NbSiC2 [Pmc21] was studied in MN15-L, where its density of states within about 0.4 eV of the Fermi level equals 0.357 states/eV per atom.
Within DFT-HSE06, AgPSe [Pnma] (remark: doubtful: the average over energy may be far from the value at the Fermi level itself, and can even change the other way) is found to have a density of states within about 0.4 eV of the Fermi level of 0.061 states/eV per atom.